First-principles data

- breaking of the Si-O bond in a cluster model of SiO2, SiF3-OSiH3, on reaction with OH⁻ in the aqueous phase, 1 further explicit water, etchant at 1 mol/L, associative path: r2SCAN-D4/SMD//B3LYP-D4 (remark: this method missed its lab check; the change with temperature is unreliable; with so few waters the barrier may be far off) log10 of the Eyring rate per bond in s⁻¹ (80 °C, 1 mol/L of etchant) 1.4
- reaction Hf(HCl)(NH2)Cp2Cl* → Hf(NH2)Cp2Cl* + HCl* on Hf/N-terminated HfN(100): r2SCAN+rVV10//rev-vdW-DF2 (remark: the same calculation in rev-vdW-DF2 missed its lab check; an adsorbate's ring lies on the surface, and has nearly left its metal; only an estimate, as no saddle converged; a reactant or product has no intact minimum; further bonds break past the saddle) activation barrier from the adsorbed reactant 0.07 eV